When a (001)-oriented RuV3 surface (Cmcm) (film thickness 6.3 Å) is calculated with r2SCAN, the vacuum work function is 4.75 eV.